First-principles data

Formula, System, Functional, Result
gaseous TeO2(OH), name: hydroxodioxotellurium, ωB97M-V without VV10//ωB97X-D3(BJ), dipole moment μ 2.71 D
isolated system of one neutral vanadium atom and one neutral lanthanum atom, "lowest electronic state found, positive when La carries the partial positive charge", scalar-relativistic r2SCAN, μ at 0.7 Å separation 0.90 D; μ at 0.8 Å separation 1.44 D; μ at 0.9 Å separation 2.89 D; μ at 1 Å separation 3.15 D; μ at 1.1 Å separation 2.67 D; μ at 1.2 Å separation 1.36 D
isolated system of one neutral molybdenum atom and one neutral ruthenium atom, "lowest electronic state found, positive when Ru carries the partial positive charge", scalar-relativistic r2SCAN, μ at 0.7 Å separation 0.00 D; μ at 0.8 Å separation -1.65 D; μ at 0.9 Å separation -1.70 D; μ at 1 Å separation -1.67 D; μ at 1.1 Å separation -1.39 D; μ at 1.2 Å separation -0.81 D
gaseous IrCp(NCMe), name: (acetonitrile)(cyclopentadienyl)iridium, ωB97M-V without VV10//ωB97X-D3(BJ), dipole moment μ 5.42 D